First-principles data

NaCuO2 in Pmmn was studied in r2SCAN+U, where its shear modulus equals 40 GPa and its Young modulus equals 101 GPa.
Within r2SCAN, the ScGaB₂O₆ (101̄4) surface in No. 148 is found to have a surface energy γ of 0.9 J m-2.
Within r2SCAN, LiCu3 in Pm-3m is found to have a mass per unit volume of 7.11 g cm⁻³, an E_compound − E_competing phases of 27 meV per atom, a cohesive energy per atom of 3.32 eV/atom and a DOS(E_F) of 0.30 per eV per atom.
GaAgTl₄Te₄ in No. 5 was studied in r2SCAN, where its average volume per atom equals 34 A^3/atom.